Relaxed structures from a DFT study of these cases:
- HfCl4 adsorbed on a full inhibitor layer of ethanol (bound by EtOH → C2H5O* + ½ H2; 7.8 per nm²) on bare cubic TaN(100), distorted
- the reaction HfCl4 → HfCl3* + Cl* at a full inhibitor layer of ethanol (bound by EtOH → C2H5O* + ½ H2; 7.8 per nm²) on bare cubic TaN(100), distorted
- the reaction [C2H5O]* + HfCl4 → Cl* + [C2H5O]HfCl3 at a full inhibitor layer of ethanol (bound by EtOH → C2H5O* + ½ H2; 7.8 per nm²) on bare cubic TaN(100), distorted
- HfCl4 adsorbed on a full inhibitor layer of ethanol (bound by EtOH → C2H5O* + ½ H2; 7.8 per nm²), less one molecule per cell, on bare cubic TaN(100), distorted
- the reaction [C2H5O]* + HfCl4 → Cl* + [C2H5O]HfCl3 at a full inhibitor layer of ethanol (bound by EtOH → C2H5O* + ½ H2; 7.8 per nm²), less one molecule per cell, on bare cubic TaN(100), distorted

They can include metastable forms and reference structures, such as a clean host or a free molecule. Learned potentials proposed many of the starting structures, and made any amorphous part.

A slab (C22Cl4H55HfN48O11Ta48), relaxed in r2SCAN+rVV10 with the first 32 atoms held:
189
Lattice="12.4087 0 0 0 12.4087 0 0 0 27.5" pbc="T T F"
N 0 0 6
N 3.102 0 6
N 6.204 0 6
N 9.306 0 6
Ta 1.551 1.551 6
Ta 4.653 1.551 6
Ta 7.755 1.551 6
Ta 10.858 1.551 6
N 0 3.102 6
N 3.102 3.102 6
N 6.204 3.102 6
N 9.306 3.102 6
Ta 1.551 4.653 6
Ta 4.653 4.653 6
Ta 7.755 4.653 6
Ta 10.858 4.653 6
N 0 6.204 6
N 3.102 6.204 6
N 6.204 6.204 6
N 9.306 6.204 6
Ta 1.551 7.755 6
Ta 4.653 7.755 6
Ta 7.755 7.755 6
Ta 10.858 7.755 6
N 0 9.306 6
N 3.102 9.306 6
N 6.204 9.306 6
N 9.306 9.306 6
Ta 1.551 10.858 6
Ta 4.653 10.858 6
Ta 7.755 10.858 6
Ta 10.858 10.858 6
N 7.723 4.46 8.04
N 10.834 11.057 8.044
Ta 9.095 0.043 8.105
Ta 2.881 0.053 8.105
N 10.837 1.395 8.081
N 1.52 1.761 8.115
N 7.742 1.757 8.061
Ta 3.282 3.102 8.105
Ta 5.999 3.102 8.1
N 1.522 4.472 8.068
N 10.905 4.834 8.074
Ta 2.946 6.187 8.135
N 4.665 7.569 8.119
N 10.845 7.563 8.096
N 1.581 7.941 8.073
N 7.757 7.899 8.11
Ta 3.293 9.301 8.145
Ta 9.47 9.292 8.115
N 1.57 10.705 8.133
N 7.756 10.708 8.111
N 4.632 11.065 8.071
Ta 0.165 0.025 8.218
N 4.63 1.387 8.168
Ta 9.472 3.138 8.165
N 4.64 4.81 8.238
Ta 0.163 6.232 8.244
Ta 6.348 6.188 8.249
Ta 9.151 6.155 8.165
Ta 6.048 9.307 8.177
Ta 12.271 9.297 8.171
Ta 6.335 0.036 8.273
Ta 12.234 3.095 8.285
Ta 4.703 10.808 10.138
Ta 10.905 10.768 10.119
Ta 7.685 1.443 10.244
Ta 1.494 4.742 10.161
Ta 7.723 4.72 10.232
Ta 10.941 1.554 10.278
N 3.113 3.139 10.26
N 6.172 3.105 10.312
N 9.255 3.054 10.348
Ta 10.877 4.576 10.299
N 9.357 6.227 10.342
N 3.083 9.331 10.347
N 9.29 9.322 10.277
N 3.125 12.407 10.297
N 9.334 12.38 10.259
Ta 1.464 1.59 10.381
N 3.097 6.202 10.357
Ta 1.444 7.743 10.382
Ta 10.909 7.804 10.368
N 6.237 9.286 10.417
N 0.07 9.354 10.405
Ta 7.701 10.91 10.382
Ta 4.716 1.493 10.467
N 0.054 3.156 10.522
Ta 4.707 4.687 10.548
N 6.158 6.234 10.511
N 12.314 6.171 10.497
Ta 7.723 7.682 10.461
Ta 4.631 7.793 10.452
Ta 1.535 10.937 10.487
N 12.355 12.374 10.486
N 6.124 12.341 10.572
O 1.613 1.71 12.295
O 1.425 7.622 12.319
O 7.891 7.673 12.341
O 10.835 8.108 12.25
O 7.87 10.798 12.3
O 4.556 1.501 12.366
O 10.653 1.462 12.425
O 4.645 4.632 12.395
O 4.496 7.93 12.359
O 1.637 10.898 12.376
O 10.758 4.381 12.505
H 11.169 10.099 12.507
H 9.631 12.086 12.469
H 2.232 3.643 12.565
H 11.407 12.007 12.585
Cl 7.728 1.466 12.722
Cl 7.836 4.606 12.709
H 1.177 5.615 12.718
H 4.409 11.917 12.832
C 10.515 0.106 12.934
H 9.895 6.205 12.897
H 11.652 6.178 12.943
H 2.814 6.267 12.881
C 10.681 9.242 13.028
H 4.229 9.877 12.984
C 1.59 2.891 13.062
H 0.567 3.276 13.086
C 1.766 6.489 13.07
H 9.617 9.489 13.115
H 6.136 10.098 13.083
H 6.339 11.839 13.13
C 10.759 5.643 13.241
H 2.861 8.82 13.187
C 4.185 0.49 13.281
C 3.945 8.857 13.282
C 6.858 10.897 13.272
H 3.102 0.528 13.381
H 6.378 6.744 13.354
H 1.044 0.068 13.532
Hf 9.692 2.929 13.48
C 7.113 7.535 13.508
H 6.567 8.461 13.62
C 1.095 11.387 13.588
H 0.082 11.009 13.675
C 4.44 4.891 13.769
H 4.543 5.968 13.907
H 3.407 4.627 13.986
H 12.406 8.789 14.195
H 5.589 3.149 14.281
C 11.365 9.048 14.366
C 10.378 12.337 14.428
H 5.92 0.858 14.545
H 3.187 2.561 14.465
C 2.108 2.662 14.466
C 4.864 0.611 14.635
C 1.518 6.671 14.553
H 10.006 11.326 14.57
C 5.367 4.133 14.688
C 10.714 5.503 14.746
C 4.368 8.599 14.722
C 7.388 10.815 14.688
H 2.912 11.186 14.75
H 6.309 4.649 14.841
H 8.281 6.245 14.79
H 0.463 6.797 14.771
C 7.919 7.269 14.755
H 8.768 7.949 14.83
H 8.098 9.994 14.797
C 1.857 10.932 14.809
H 9.633 0.584 14.884
H 1.659 1.768 14.898
H 2.048 7.546 14.927
H 10.889 8.234 14.907
H 5.384 8.915 14.94
H 1.762 9.856 14.95
H 11.308 0.061 14.972
H 4.287 7.542 14.975
H 11.316 9.931 15
H 7.873 11.745 14.977
Cl 11.473 2.619 15.098
H 1.83 3.498 15.109
H 9.88 4.903 15.127
H 1.875 5.8 15.106
H 11.626 5.097 15.166
H 10.545 6.496 15.156
H 4.786 12.068 15.165
H 4.4 1.369 15.262
H 3.711 9.147 15.397
H 6.569 10.645 15.388
Cl 8.326 2.879 15.5
H 7.283 7.428 15.63
H 4.885 4.008 15.661
H 1.438 11.426 15.69

A slab (C22H55N48O11Ta48), relaxed in r2SCAN+rVV10 with the first 32 atoms held:
184
Lattice="12.4087 0 0 0 12.4087 0 0 0 22.5" pbc="T T F"
N 0 0 6
N 3.102 0 6
N 6.204 0 6
N 9.306 0 6
Ta 1.551 1.551 6
Ta 4.653 1.551 6
Ta 7.755 1.551 6
Ta 10.858 1.551 6
N 0 3.102 6
N 3.102 3.102 6
N 6.204 3.102 6
N 9.306 3.102 6
Ta 1.551 4.653 6
Ta 4.653 4.653 6
Ta 7.755 4.653 6
Ta 10.858 4.653 6
N 0 6.204 6
N 3.102 6.204 6
N 6.204 6.204 6
N 9.306 6.204 6
Ta 1.551 7.755 6
Ta 4.653 7.755 6
Ta 7.755 7.755 6
Ta 10.858 7.755 6
N 0 9.306 6
N 3.102 9.306 6
N 6.204 9.306 6
N 9.306 9.306 6
Ta 1.551 10.858 6
Ta 4.653 10.858 6
Ta 7.755 10.858 6
Ta 10.858 10.858 6
N 1.558 4.45 8.044
Ta 0.165 0.01 8.116
Ta 2.889 0.013 8.106
Ta 6.36 0.048 8.144
Ta 9.087 0.003 8.109
N 10.844 1.349 8.118
N 4.643 1.39 8.14
N 1.536 1.728 8.132
N 7.761 1.769 8.057
Ta 3.287 3.074 8.105
Ta 9.53 3.089 8.127
N 7.795 4.461 8.076
N 4.607 4.805 8.127
N 10.836 4.831 8.124
Ta 2.932 6.225 8.133
Ta 9.119 6.233 8.119
N 4.647 7.584 8.079
N 10.853 7.586 8.077
N 7.684 7.938 8.114
N 1.498 7.951 8.106
Ta 6.003 9.325 8.145
Ta 12.215 9.322 8.136
N 10.809 11.044 8.057
N 4.633 11.061 8.061
Ta 12.232 3.079 8.217
Ta 0.155 6.19 8.16
Ta 6.337 6.177 8.165
N 1.525 10.696 8.196
N 7.695 10.705 8.221
Ta 6.042 3.123 8.315
Ta 3.215 9.296 8.274
Ta 9.396 9.286 8.268
Ta 1.491 4.749 10.135
Ta 10.788 10.778 10.138
Ta 7.666 1.551 10.166
Ta 7.64 4.667 10.158
Ta 4.582 10.765 10.153
N 3.082 0.006 10.283
N 9.268 0.011 10.312
N 3.055 3.11 10.297
N 9.254 3.119 10.31
N 3.104 6.142 10.347
N 9.265 6.132 10.329
N 12.324 6.255 10.324
N 6.159 12.345 10.321
N 12.364 12.343 10.325
Ta 1.446 1.568 10.4
Ta 4.709 1.609 10.382
Ta 10.895 1.599 10.376
Ta 10.894 4.563 10.407
N 6.131 6.238 10.363
Ta 1.518 7.778 10.391
Ta 4.489 7.77 10.444
Ta 7.736 7.786 10.406
Ta 10.702 7.775 10.397
N 6.166 9.311 10.38
N 12.363 9.311 10.364
N 0.066 3.146 10.481
Ta 4.72 4.523 10.518
Ta 1.581 10.82 10.476
Ta 7.796 10.795 10.505
N 3.04 9.324 10.565
N 9.267 9.329 10.573
N 6.318 3.09 10.671
O 4.63 1.381 12.302
O 10.753 1.512 12.296
O 1.559 1.604 12.307
O 10.917 4.55 12.311
O 1.473 7.51 12.301
O 7.707 7.623 12.33
O 10.802 7.765 12.314
H 7.788 0.961 12.418
O 4.668 4.574 12.431
H 1.544 5.435 12.351
O 4.55 7.857 12.37
O 1.477 10.883 12.364
O 7.694 10.952 12.395
H 4.811 11.781 12.638
H 8.494 2.61 12.712
H 7.733 5.613 12.683
H 10.578 9.717 12.92
H 4.494 9.847 12.866
H 0.629 3.309 12.969
C 1.199 6.318 12.964
H 6.197 6.436 13.016
H 3.241 0.08 13.053
C 4.319 0.266 13.079
C 8.433 1.584 13.069
H 2.41 3.276 13.114
H 0.118 6.199 13.071
C 7.281 6.537 13.105
H 3 8.955 13.144
H 9.77 12.299 13.087
C 9.831 0.98 13.206
C 1.492 2.678 13.222
C 4.087 8.882 13.22
C 10.439 8.688 13.302
H 12.107 10.704 13.338
H 0.374 12.338 13.279
H 5.357 2.893 13.371
H 6.464 4.255 13.384
H 9.189 4.368 13.39
C 0.625 11.282 13.412
C 5.41 3.973 13.484
C 10.179 4.838 13.46
H 10.028 5.919 13.501
H 9.37 8.592 13.507
H 7.227 9.338 13.535
C 7.239 10.425 13.621
H 6.21 10.761 13.777
H 7.894 1.597 14.019
H 3.017 6.266 14.068
H 10.206 1.176 14.22
C 1.949 6.232 14.269
H 12.334 8.535 14.292
C 4.82 0.445 14.5
H 5.901 0.594 14.513
C 11.276 8.472 14.545
C 1.357 2.174 14.644
H 11.054 3.263 14.637
C 7.684 6.66 14.563
C 10.879 4.337 14.707
H 8.751 6.843 14.682
C 4.509 8.679 14.66
H 9.132 10.581 14.659
H 0.426 1.618 14.769
C 4.887 4.389 14.84
H 11.843 4.832 14.84
H 1.719 5.299 14.787
H 5.591 8.683 14.766
C 8.088 10.863 14.797
C 1.283 11.03 14.753
H 2.187 1.52 14.909
H 1.674 7.067 14.918
H 1.537 9.974 14.865
H 2.196 11.616 14.852
H 4.352 1.318 14.96
H 3.853 4.065 14.972
H 4.93 5.471 14.976
H 7.146 7.477 15.046
H 11.085 7.482 14.968
H 8.042 11.941 14.953
H 7.433 5.739 15.095
H 4.129 7.736 15.052
H 4.587 11.976 15.107
H 1.345 3.014 15.342
H 11.05 9.22 15.309
H 4.102 9.487 15.274
H 5.492 3.92 15.621
H 10.265 4.539 15.588
H 0.607 11.311 15.564
H 7.72 10.376 15.704

A slab (C22Cl4H55HfN48O11Ta48), relaxed in r2SCAN+rVV10 with the first 32 atoms held:
189
Lattice="12.4087 0 0 0 12.4087 0 0 0 27.5" pbc="T T F"
N 0 0 6
N 3.102 0 6
N 6.204 0 6
N 9.306 0 6
Ta 1.551 1.551 6
Ta 4.653 1.551 6
Ta 7.755 1.551 6
Ta 10.858 1.551 6
N 0 3.102 6
N 3.102 3.102 6
N 6.204 3.102 6
N 9.306 3.102 6
Ta 1.551 4.653 6
Ta 4.653 4.653 6
Ta 7.755 4.653 6
Ta 10.858 4.653 6
N 0 6.204 6
N 3.102 6.204 6
N 6.204 6.204 6
N 9.306 6.204 6
Ta 1.551 7.755 6
Ta 4.653 7.755 6
Ta 7.755 7.755 6
Ta 10.858 7.755 6
N 0 9.306 6
N 3.102 9.306 6
N 6.204 9.306 6
N 9.306 9.306 6
Ta 1.551 10.858 6
Ta 4.653 10.858 6
Ta 7.755 10.858 6
Ta 10.858 10.858 6
N 7.755 1.747 8.049
N 7.713 4.465 8.047
N 4.672 11.072 8.049
Ta 0.216 0.044 8.117
Ta 6.4 0.019 8.137
N 4.655 1.388 8.069
N 10.851 1.368 8.115
N 1.545 1.773 8.131
Ta 5.978 3.139 8.116
Ta 9.491 3.103 8.121
Ta 12.188 3.093 8.107
N 1.508 4.472 8.051
N 4.621 4.814 8.135
Ta 2.952 6.174 8.145
Ta 9.135 6.175 8.144
N 4.609 7.581 8.092
N 10.8 7.569 8.098
N 1.575 7.938 8.087
N 7.777 7.916 8.074
N 7.736 10.69 8.144
N 10.912 11.066 8.06
Ta 2.918 0.036 8.179
Ta 3.268 3.116 8.153
N 10.861 4.821 8.22
Ta 0.132 6.242 8.237
Ta 3.263 9.323 8.152
Ta 6.054 9.291 8.161
Ta 9.467 9.334 8.165
Ta 12.253 9.281 8.151
N 1.534 10.704 8.15
Ta 9.159 0.001 8.252
Ta 6.288 6.215 8.256
Ta 7.774 4.737 10.121
Ta 1.598 4.777 10.129
Ta 4.674 10.696 10.138
Ta 10.807 10.753 10.145
Ta 7.81 1.435 10.168
N 12.392 0.003 10.303
Ta 4.492 1.482 10.307
N 6.219 3.023 10.341
N 0.003 3.115 10.29
N 9.281 3.161 10.335
N 3.073 6.25 10.314
N 9.221 9.233 10.338
N 3.063 9.263 10.343
N 6.154 12.37 10.315
Ta 10.742 1.522 10.375
Ta 1.598 1.558 10.369
N 3.236 3.309 10.404
N 9.313 6.197 10.358
Ta 1.424 7.736 10.427
Ta 4.658 7.68 10.397
Ta 7.602 7.706 10.39
Ta 10.869 7.761 10.401
N 6.23 9.334 10.417
N -0.001 9.378 10.409
Ta 1.584 10.926 10.444
Ta 7.811 10.902 10.433
N 3.142 12.301 10.409
Ta 10.92 4.667 10.518
N 6.003 5.929 10.546
N 12.38 6.163 10.511
N 9.38 12.339 10.502
Ta 4.939 4.311 11.162
H 6.656 1.399 12.229
O 4.538 1.462 12.287
O 10.693 1.557 12.32
O 1.532 1.668 12.253
H 7.895 3.843 12.293
O 1.493 7.615 12.34
O 7.674 7.655 12.305
O 4.639 7.814 12.32
O 10.763 7.971 12.332
O 1.657 10.93 12.345
H 8.495 1.633 12.402
O 10.891 4.67 12.392
O 7.85 11.063 12.357
H 10.849 10.021 12.534
H 4.71 9.841 12.593
H 4.621 11.841 12.615
C 7.487 1.81 12.813
H 7.781 5.688 12.801
H 9.309 9.261 12.947
H 3.09 0.195 13.002
H 1.123 5.681 12.959
H 3.184 9.064 13.008
C 10.388 9.125 13.03
H 9.694 12.274 12.956
C 4.169 0.34 13.059
H 0.04 2.732 13.134
C 7.326 3.291 13.055
O 5.975 3.782 13.053
C 4.265 8.938 13.066
Cl 3.578 4.974 13.163
C 7.463 6.645 13.242
C 10.522 0.519 13.264
C 0.945 6.717 13.287
H 12.272 6.844 13.297
H 0.677 9.404 13.253
H 11.434 12.324 13.251
C 1.058 2.402 13.354
H 6.389 6.569 13.448
H 7.028 9.488 13.352
H 6.116 10.996 13.43
H 1.686 3.291 13.485
C 0.943 10.441 13.454
C 7.121 10.57 13.457
H 0.018 11.014 13.535
H 10.098 3.283 13.627
C 10.308 4.352 13.63
H 7.468 1.232 13.734
H 9.367 4.894 13.699
H 7.785 3.57 14.002
H 9.32 6.987 14.214
C 4.631 0.467 14.487
H 0.509 0.654 14.479
C 8.272 6.904 14.491
C 4.741 8.852 14.501
C 10.83 9.111 14.488
H 5.712 0.531 14.575
C 1.1 1.558 14.607
H 2.632 6.906 14.614
H 5.763 8.485 14.551
H 11.801 8.636 14.599
C 10.276 1.033 14.672
H 12.168 4.293 14.743
C 1.546 6.938 14.659
H 2.121 1.273 14.845
H 9.298 1.504 14.777
C 11.17 4.727 14.816
H 2.522 9.854 14.822
C 1.701 10.56 14.76
C 7.763 10.925 14.782
H 11.268 5.809 14.908
H 10.91 10.131 14.871
H 8.772 10.523 14.857
H 2.091 11.565 14.897
H 7.818 12.004 14.935
H 4.193 1.353 14.956
H 11.031 1.754 14.974
Hf 5.063 4.032 14.958
H 7.955 7.833 14.973
H 4.707 9.832 14.978
H 1.258 7.906 15.07
H 4.116 8.175 15.081
H 10.121 8.578 15.117
H 4.296 12.022 15.08
H 8.162 6.097 15.217
H 10.312 0.196 15.373
H 1.214 6.162 15.351
H 0.712 2.115 15.46
H 1.02 10.352 15.59
H 7.168 10.506 15.598
H 10.698 4.351 15.727
Cl 6.624 2.695 16.128
Cl 5.539 5.998 16.055
Cl 3.144 3.494 16.171

A slab (C20ClH50N48O10Ta48), relaxed in r2SCAN+rVV10 with the first 32 atoms held:
177
Lattice="12.4087 0 0 0 12.4087 0 0 0 27.5" pbc="T T F"
N 0 0 6
N 3.102 0 6
N 6.204 0 6
N 9.306 0 6
Ta 1.551 1.551 6
Ta 4.653 1.551 6
Ta 7.755 1.551 6
Ta 10.858 1.551 6
N 0 3.102 6
N 3.102 3.102 6
N 6.204 3.102 6
N 9.306 3.102 6
Ta 1.551 4.653 6
Ta 4.653 4.653 6
Ta 7.755 4.653 6
Ta 10.858 4.653 6
N 0 6.204 6
N 3.102 6.204 6
N 6.204 6.204 6
N 9.306 6.204 6
Ta 1.551 7.755 6
Ta 4.653 7.755 6
Ta 7.755 7.755 6
Ta 10.858 7.755 6
N 0 9.306 6
N 3.102 9.306 6
N 6.204 9.306 6
N 9.306 9.306 6
Ta 1.551 10.858 6
Ta 4.653 10.858 6
Ta 7.755 10.858 6
Ta 10.858 10.858 6
N 1.541 4.474 8.049
Ta 0.171 0.017 8.128
Ta 2.892 0.011 8.12
Ta 6.36 0.035 8.142
N 4.639 1.386 8.142
N 10.825 1.354 8.1
N 1.553 1.734 8.113
N 7.782 1.764 8.078
Ta 3.292 3.088 8.115
Ta 9.532 3.11 8.146
N 7.767 4.469 8.087
N 4.631 4.824 8.099
N 10.864 4.836 8.134
Ta 2.922 6.222 8.114
Ta 9.128 6.214 8.107
N 4.628 7.596 8.101
N 10.834 7.597 8.096
N 7.748 7.943 8.091
N 1.549 7.955 8.091
Ta 3.249 9.335 8.139
Ta 9.449 9.32 8.147
N 4.668 11.063 8.061
N 10.849 11.053 8.054
Ta 9.086 12.403 8.109
Ta 12.229 3.077 8.156
Ta 0.135 6.233 8.227
Ta 6.34 6.222 8.208
N 1.534 10.706 8.19
N 7.721 10.697 8.17
Ta 6.04 3.111 8.267
Ta 6.051 9.306 8.255
Ta 12.267 9.305 8.263
Ta 1.484 4.784 10.145
Ta 4.686 10.771 10.148
Ta 10.866 10.77 10.14
Ta 7.676 1.541 10.152
Ta 7.646 4.669 10.167
Ta 10.908 1.561 10.342
N 3.046 3.101 10.291
N 3.112 6.196 10.288
N 9.275 6.163 10.288
N 3.105 12.388 10.286
N 9.291 12.405 10.289
Ta 1.493 1.562 10.387
Ta 4.713 1.594 10.404
N 9.245 3.097 10.352
N 0.055 3.153 10.395
Ta 4.701 4.541 10.361
N 6.128 6.18 10.443
N 12.304 6.176 10.445
Ta 1.472 7.725 10.39
Ta 7.681 7.732 10.398
Ta 4.7 7.785 10.449
Ta 10.917 7.769 10.433
N 3.071 9.298 10.362
N 9.28 9.286 10.373
N 6.169 12.378 10.379
N 12.368 12.356 10.359
Ta 10.84 4.563 10.454
Ta 1.5 10.84 10.494
Ta 7.716 10.83 10.463
N 6.307 3.09 10.605
N 0.004 9.33 10.563
N 6.222 9.333 10.558
O 4.647 1.448 12.301
O 10.834 1.469 12.262
O 1.521 1.594 12.293
O 10.772 4.572 12.338
O 1.524 7.464 12.313
O 7.749 7.555 12.311
O 4.592 7.824 12.344
O 10.791 7.769 12.349
H 1.687 5.403 12.407
O 1.627 10.934 12.376
O 7.856 11.017 12.361
H 7.622 5.525 12.651
H 4.693 11.847 12.716
Cl 4.552 4.55 12.753
H 10.883 9.76 12.841
H 10.527 11.915 12.781
H 2.271 3.383 12.946
H 0.495 3.202 13.032
H 0.16 6.106 13.007
C 1.241 6.268 12.978
H 12.138 0.186 13.144
C 11.065 0.405 13.144
C 7.339 6.495 13.128
H 4.424 9.74 13.062
C 4.353 0.396 13.169
C 1.455 2.691 13.187
H 6.25 6.478 13.19
C 10.479 8.809 13.235
H 3.269 0.306 13.275
H 9.392 8.919 13.268
H 9.903 3.045 13.37
H 3.085 8.646 13.41
C 4.173 8.705 13.35
H 7.185 9.369 13.357
C 10.06 4.119 13.469
H 9.082 4.603 13.476
H 1.156 9.29 13.478
C 7.216 10.453 13.49
H 6.184 10.813 13.523
C 1.12 10.377 13.57
H 0.069 10.662 13.667
H 6.133 0.696 14.329
H 2.947 6.23 14.283
C 1.862 6.228 14.355
H 9.064 6.53 14.408
C 5.057 0.615 14.49
C 10.576 0.737 14.539
H 9.505 0.943 14.531
C 7.981 6.581 14.493
C 1.598 2.244 14.626
H 12.099 8.28 14.554
C 11.047 8.554 14.618
C 10.813 4.446 14.741
C 4.797 8.367 14.689
H 5.874 8.517 14.677
H 2.945 10.64 14.693
H 2.565 1.772 14.791
H 11.755 3.899 14.789
H 11.036 5.513 14.797
H 8.962 10.511 14.758
C 7.919 10.826 14.775
C 1.882 10.86 14.784
H 0.813 1.54 14.903
H 4.719 1.549 14.943
H 11.092 1.615 14.93
H 1.55 5.324 14.881
H 1.536 7.092 14.94
H 4.605 7.325 14.948
H 1.765 11.934 14.921
H 7.89 11.901 14.945
H 7.721 7.525 14.977
H 7.635 5.762 15.127
H 10.514 7.749 15.123
H 10.962 9.451 15.238
H 4.866 12.202 15.185
H 10.761 12.307 15.215
H 1.532 3.106 15.292
H 4.369 8.999 15.472
H 10.211 4.171 15.611
H 7.425 10.337 15.619
H 1.502 10.353 15.675
